Calculated properties

rhombohedral ordered In0.5Sc0.5N (R3m, #160) was studied in LDA, where its total energy with respect to the P-4m2-ordered phase equals -3.102 meV/atom.
orthorhombic Cs2Sn2Cl3Br3 (Pmmm, #47) was studied in PBEsol0 (remark: doubtful: it includes the strain energy of another functional's geometry), where its total energy with respect to the P-4m2-ordered phase equals -6.236 meV/atom.
Within r2SCAN, GaBP2 (I212121) (remark: doubtful: it includes the strain energy of another functional's geometry) is found to have a total energy with respect to the P-4m2-ordered phase of -47.03 meV/atom.
AlGaPAs (Fmm2) was studied in PBE (remark: doubtful: it includes the strain energy of another functional's geometry), where its total energy with respect to the P-4m2-ordered phase equals 0.104 meV/atom.